First-principles data

Formula; Symmetry; System; Functional; Result; lab value
Ag; Fm-3m; -; r²SCAN; "near-Fermi-level density of states (DOS, window half-width ≈ 0.2 eV) 0.257 states/eV per atom; Fermi velocity averaged over the Fermi surface 14.73 10⁵ m/s; Voigt–Reuss–Hill shear modulus 29.54 GPa; E_Hill 80.91 GPa; elastic modulus C11 124.1 GPa; elastic modulus C12 92.88 GPa"; shear modulus 29 GPa (polycrystal, cast block, average over directions, torsion), Young's modulus 80 GPa (bulk), C11 124 GPa (fcc, 298 K), C12 97.3 GPa
Ta5CN4; R-3m; pressurized to 4.5 GPa; LAK; near-Fermi-level density of states (DOS, window half-width ≈ 0.2 eV) 0.348 states/eV per atom; -